Calculated properties

rhombohedral TiS2 (titanium(IV) sulfide) (space group R-3m) / LDA / electronic density of states near the Fermi level (within about 0.2 eV): 0.172 states/eV per atom / Fermi velocity averaged over the Fermi surface: 3.080 10⁵ m/s
TiAgCuSn (space group F-43m), on the lattice of TiRhCuSn / HSE (remark: doubtful) / magnetic moment: 0.00 Bohr magnetons per atom
orthorhombic BiHf2Zn2Sb (space group Imma) / PET-OMAD-S (machine-learned potential) / volume per atom: 21.2 Å³/atom
Hf2CSn MAX phase / GGA-PBEsol / lowest zone-centre optic mode frequency (negative when imaginary): 53.37 cm-1